Computed values

Calculations on N on O's site in monoclinic HfO2 (space group P21/c) (charge 0, spin 1/2, on the O site with 3 Hf at a mean 2.08 Å, about C1 symmetry) with r²SCAN on HSE06 geometries (remark: this charge is never the stable one) yield a N↑ − N↓ summed over all Hf atoms of -0.01 electrons, a N↑ − N↓ summed over all N atoms of 0.82 electrons and a N↑ − N↓ summed over all O atoms of 0.18 electrons. With PBEsol on HSE06 geometries, we obtain for Ti on Hf's site in HfZrO4 (space group Pc) (polar orthorhombic phase, Hf and Zr in alternate (001) planes, charge +1, spin 1/2, about C1 symmetry) (remark: a lower, rearranged state exists) a N↑ − N↓ summed over all Hf atoms of -0.01 electrons, a N↑ − N↓ summed over all O atoms of 1.04 electrons, a N↑ − N↓ summed over all Ti atoms of -0.02 electrons and a N↑ − N↓ summed over all Zr atoms of -0.01 electrons.